Formula	Symmetry	Theory	Result
C42H22N8O2	C2	r2SCAN+rVV10 shifted to the HSE06 gap	refractive index nb at 589 nm 1.63; 589 nm index of refraction with vibration direction approximately normal to (100) 2.00; n (λ = 589 nm, E at 5° to c) 2.20
VTiNaTe4	P1	r2SCAN+rVV10	average volume per atom 28.5 Å^3/atom
SnNiCuO4	Imma	r2SCAN+U	distance between the nearest copper and oxygen atoms 1.97 Å; distance between the nearest tin and oxygen atoms 2.04 Å; distance between the nearest nickel and oxygen atoms 2.07 Å
InLaS2	R3m	r2SCAN+rVV10 shifted to the HSE06 gap	real part of the refractive index at 589 nm with the electric field perpendicular to c 3.01; nc(589 nm) 3.25
Zn4AuIr3	I4/mmm	DFT-r2SCAN	compression modulus 206 GPa
C10H28Co2N2O18	P-1	r2SCAN+U+rVV10	magnetic moment 0.00 μB per atom
Ce2Ni7P4	Pmn21	DFT-r2SCAN	unscreened plasma frequency 1.28 eV; RMS Fermi velocity 0.98 ×10⁵ m/s; λ × ρ0 33.2 ×10⁻¹⁶ Ω m²; ħω_p,min 0.97 eV; largest intraband plasma frequency 1.56 eV; ρλ along the most favorable axis 24.6 ×10⁻¹⁶ Ω m²
Ni2Co3Fe3	Immm	DFT-r2SCAN	hyperbolic window width 0.00 eV; average interband contribution to Im(ε) in the 800–2500 nm range 26
Hf2TiNi9	P4/mmm	DFT-r2SCAN	mean Bader basin volume V_Bader of Hf 11.8 Å³; mean Bader basin volume V_Bader of Ti 8.9 Å³; mean Bader basin volume V_Bader of Ni 12.6 Å³
PdRhTi	P6_3/mmc	DFT-r2SCAN	mean Bader basin volume V_Bader of Ti 9.3 Å³; mean Bader basin volume V_Bader of Rh 18.0 Å³; mean Bader basin volume V_Bader of Pd 16.7 Å³
C24H28B2N16O2Sr	P-1	DFT-HSE06	calculated band gap Eg 5.50 eV
CsPbMoF6	Imma	r2SCAN+U	electron effective mass along the a axis 0.62 m0; electron effective mass along c 1.1 m0; electron effective mass along the b axis 1.4 m0
ZrLaKO4	P-42_1m	DFT-HSE06	calculated band gap Eg 5.23 eV
ZrNi2Rb2Se4	P-1	DFT-r2SCAN	average volume per atom 24.2 Å^3/atom
Y2PoSe2	Immm	r2SCAN+rVV10	hole effective mass along the a axis 0.20 m0; hole mass parallel to the c-axis 0.52 m0; m*h,b 1.2 m0
Hg3Tm	P6_3/mmc	DFT-r2SCAN	Fermi-level density of states 0.43 per eV per atom
MgNi7As2	I4/mmm	DFT-r2SCAN	nickel 3d occupation number per atom 8.9; EF-referenced center of mass of the occupied Ni 3d partial DOS -1.87 eV; arsenic 4s occupation number per atom 1.6; EF-referenced center of mass of the occupied As 4s partial DOS -12.77 eV; arsenic 4p occupation number per atom 3.9; EF-referenced center of mass of the occupied As 4p partial DOS -5.28 eV
Pt12TaSc3	P4/mmm	DFT-r2SCAN	smallest platinum–platinum separation d_min 2.77 Å; distance between the nearest scandium and platinum atoms 2.77 Å; distance between the nearest tantalum and platinum atoms 2.77 Å
Ga7AgBa2	P-4m2	DFT-r2SCAN	ε2^inter(0.5 eV) 63; ε2^inter(0.75 eV) 42; ε2^inter(1 eV) 27; ε2^inter(1.25 eV) 22; ε2^inter(1.5 eV) 22; ε2^inter(2 eV) 26
In2AuLa	Cmcm	DFT-r2SCAN	La 5d contribution to N(EF) in states per eV per La atom 0.72; La 4f contribution to N(EF) in states per eV per La atom 0.085; Au 5d contribution to N(EF) in states per eV per Au atom 0.11; In 5s contribution to N(EF) in states per eV per In atom 0.084; In 5p contribution to N(EF) in states per eV per In atom 0.25
C6H4AgN5	P-1	r2SCAN+rVV10 shifted to the HSE06 gap	static refractive index n(0) 1.89; high-frequency dielectric constant 3.59; n at 589 nm 1.95; zero-frequency electronic birefringence Δn(0) 0.497; 589 nm birefringence 0.556; constringence 21
Mo2GaNaO8	C2/c	DFT-r2SCAN	electron effective mass along the a axis 1.2 m0; electron effective mass along the b axis 4.8 m0; electron effective mass along c 7.9 m0
Ga3Pd4Ba2Ge	P-4m2	DFT-r2SCAN	mean Bader basin volume V_Bader of Ba 24.8 Å³; mean Bader basin volume V_Bader of Pd 22.7 Å³; mean Bader basin volume V_Bader of Ga 17.4 Å³; mean Bader basin volume V_Bader of Ge 19.7 Å³
BiAg3Ba2Sb4	P-4m2	r2SCAN+rVV10	free-carrier plasma energy without interband screening 3.95 eV; smallest principal Drude plasma energy ħω_p 0.52 eV; lowest plasmon energy ħω_pl 11.12 eV; solar absorptance of an opaque sample 49 %; fraction of daylight transmitted by a 10-nm-thick film 24 %; hyperbolic window width 0.56 eV